LiLuSeS in P1 | optB86b-vdW (remark: doubtful: it includes the strain energy of another functional's geometry) | enthalpy of mixing ΔH_mix from the R3̄m end members LiLuS₂ and LiLuSe₂ 6.681 meV per atom